DFT results

CaMg2VF8 (Cmmm); r²SCAN+U; max. phonon frequency 612 cm⁻¹; highest Γ-point LO phonon wavenumber 612 cm⁻¹; phonon band centre 292 cm⁻¹; Θ$_D$ from the first moment of the phonon DOS 561 K; largest phonon band gap 0 cm⁻¹; zero-point energy correction 54.3 meV/atom
BaYZn3GaO7 (P63mc), electrons; r²SCAN with spin–orbit coupling; maximum PF/τ at room temperature 2.4 ×10¹⁰ W/(m K² s); maximum PF/τ at 600 K 6.4 ×10¹⁰ W/(m K² s); maximum PF/τ at 900 K 12 ×10¹⁰ W/(m K² s)
tetragonal CH$_3$LaO$_7$S (P4$_3$, #78); r²SCAN+rVV10 and r²SCAN; Frohlich coupling strength for holes 9.09; average LO phonon energy 49 meV
cubic dilithium oxide (Li$_2$O) (Fm-3m, #225); DFT-r2SCAN; (∂E$_g$/∂T)_V at room temperature -0.29 meV/K; electron-phonon zero-point renormalization of the band gap (fixed lattice) -577 meV; vibrational correction to the static bandgap at room temperature without lattice expansion -604 meV
Cd3TeSe2 (Fdd2), at 300 K; r²SCAN+rVV10; median mean free path of heat carriers 110 nm; median phonon group velocity (heat-carrying modes) 1.6 km/s; thermal-conductivity-weighted median phonon lifetime 66 ps
kesterite copper zinc tin selenide (I-4, #82); HSE06 with spin–orbit coupling; equilibrium electron-hole pair density of the undoped crystal at 600 K 1e+16 cm^-3; equilibrium electron-hole pair density of the undoped crystal at 900 K 2.6e+17 cm^-3
orthorhombic diindium trioxide (In$_2$O$_3$) (Pbca, #61), 300 K; DFT-r2SCAN; median mean free path of heat carriers 84 nm; median phonon group velocity (heat-carrying modes) 2.9 km/s; thermal-conductivity-weighted median phonon lifetime 26 ps
C8H4N4O2Pb (C2221), holes; r²SCAN with spin–orbit coupling; maximum PF/τ at room temperature 14 ×10¹⁰ W/(m K² s); maximum PF/τ at 600 K 14 ×10¹⁰ W/(m K² s); maximum PF/τ at 900 K 12 ×10¹⁰ W/(m K² s)